{"compound": "CrGa2Pt8", "space_group": "C2/m", "method": "r2SCAN", "size of the Ga NMR quadrupolar coupling C_Q [MHz]": 22.8, "maximum gallium nuclear quadrupole resonance (NQR) frequency [MHz]": 11.8}